Calculated properties

r2SCAN run on Ra2RuF8 [C2/m] finished: mean atoms-in-molecules (AIM) charge on Ra = 1.78 e, mean atoms-in-molecules (AIM) charge on Ru = 2.22 e, mean atoms-in-molecules (AIM) charge on F = -0.72 e
r2SCAN+U shifted to the HSE06 gap run on LaMoO₄ [#88] finished: long-wavelength index of refraction = 2.19, optical permittivity ε_opt = 4.81, n(589 nm) = 2.24, long-wavelength birefringence = 0.039, birefringence at a wavelength of 589 nm = 0.145, energy at which direct absorption first reaches 1 per micrometre = 1.80 eV
r2SCAN run on Sr₈Sn₂Si [#12] finished: volume per atom = 39.4 Å³ per atom
r2SCAN+rVV10 run on (NH₄)₂TiP₄O₁₃ [#2] finished: C24 = 7.0 GPa, C25 = 2.0 GPa, C26 = -8.1 GPa, C34 = 4.0 GPa, C35 = 0.5 GPa, C36 = -1.3 GPa
r2SCAN+rVV10 run on LaPuH2Cl4 [P-6m2] finished: mean atoms-in-molecules (AIM) charge on La = 1.99 e, mean atoms-in-molecules (AIM) charge on Pu = 1.95 e, mean atoms-in-molecules (AIM) charge on H = -0.57 e, mean atoms-in-molecules (AIM) charge on Cl = -0.70 e
r2SCAN run on Ca5BC4Cl3 [Cmcm] finished: volume per atom = 19.3 Å³ per atom
r2SCAN run on Sc₄S₃ [#65] finished: density of states at the Fermi energy = 0.47 per eV per atom
r2SCAN run on Na₂Dy₂B₂TeO₁₀ [#14] finished: valence-band separation Ev1 − Ev2 = 0.00 eV
r2SCAN+rVV10 run on CaCuCrTe₃ [#11] finished: net magnetization = 0.00 μB/atom
r2SCAN+U run on LiAgPuBr6 [P-31c] finished: absolute local spin moment on Pu including SOC = 3.86 Bohr magnetons, total spin mag. moment incl. SO coupling = 3.87 μB per formula unit
r2SCAN+U shifted to the HSE06 gap run on Zn2MnTa2O8 [C2/c] finished: long-wavelength index of refraction = 2.07, optical permittivity ε_opt = 4.29, n(589 nm) = 2.12, long-wavelength birefringence = 0.032, birefringence at a wavelength of 589 nm = 0.035, νd = 30
r2SCAN run on Sr3Mg2Cu2P4 [P-3m1] finished: valence-band hole effective mass within the ab plane = 0.23 m₀, effective hole mass along the crystallographic c axis = 38 m₀
r2SCAN+rVV10 run on BaAg₂SnSe₃S [#1] finished: C24 = 4.5 GPa, C25 = -4.8 GPa, C26 = -5.3 GPa, C34 = 6.0 GPa, C35 = -7.3 GPa, C36 = -3.5 GPa
r2SCAN+rVV10 shifted to the HSE06 gap run on Sr₃Ga₂As₄ [#15] finished: refractive index at 589 nm in a direction 45° from the a axis = 3.55, n(589 nm) at 44° from c = 3.73, real part of the refractive index for E ∥ b at 589 nm = 3.82
r2SCAN+rVV10 run on NaSr₂AcS₄ [#10] finished: n-type DOS effective mass = 0.69 m₀, conduction band effective density of states Nc at room temperature = 1.4e+19 per cm³, ΔE to next CB = 1.82 eV, effective mass of a hole (m*h) = 1.5 m₀, valence band DOS mass = 2.8 m₀, effective valence band density of states (300 K) = 1.2e+20 per cm³
r2SCAN run on Zr₂AlSi₂ [#15] finished: zirconium 4d density of states at the Fermi energy per eV per zirconium atom = 0.73, aluminum 3p density of states at the Fermi energy per eV per aluminum atom = 0.14, silicon 3p density of states at the Fermi energy per eV per silicon atom = 0.13
r2SCAN run on ordered Mg₀.₅Zn₀.₅Al₂ [#36] finished: density of states at the Fermi energy = 0.35 per eV per atom
r2SCAN+rVV10 run on Cs3BeCl5 [I4/mcm] finished: shortest Be–Cl bond length = 2.03 Å, shortest Cs–Cl bond length = 3.38 Å
r2SCAN run on CaLaRh2Al4 [Amm2] finished: Drude plasma energy ħΩ_p = 3.69 eV, root mean square (RMS) electron velocity on the Fermi surface = 5.08 ×10⁵ m/s, resistivity–mean free path product (ρλ) = 19.2 ×10⁻¹⁶ Ω m², minimum plasma energy ħω_p = 3.24 eV, largest principal plasma frequency = 4.23 eV, ρ × λ (best axis) = 14.8 ×10⁻¹⁶ Ω m²
r2SCAN run on Y₂Hf₃Zn₂ [#160] finished: C_abs/V of a small sphere in water (400–700 nm) = 13 μm²/μm³, C_abs/V of a small sphere in water (700–1350 nm) = 4.9 μm²/μm³
r2SCAN run on PaIr3 [Pm-3m] finished: reflectance at 450 nm = 48 %, reflectance at 550 nm = 53 %, reflectance at 633 nm = 50 %, reflectance at 650 nm = 49 %
r2SCAN run on AgPt(PO₄)₂ [#2] finished: mean atoms-in-molecules (AIM) charge on Ag = 0.95 e, mean atoms-in-molecules (AIM) charge on Pt = 1.92 e, mean atoms-in-molecules (AIM) charge on P = 3.86 e, mean atoms-in-molecules (AIM) charge on O = -1.32 e
r2SCAN run on RhZn₃ [#139] finished: Rh-site Vzz = -4.05 ×10²¹ V/m², η of the EFG at Rh = 0.00
r2SCAN+U run on Li₂FeGeO₄ [#31] finished: largest magnetic moment from the spin density integrated over an atomic sphere = 3.33 Bohr magnetons, energy by which the best altermagnetic configuration is favored over the best non-altermagnetic one = -3.6 meV per magnetic atom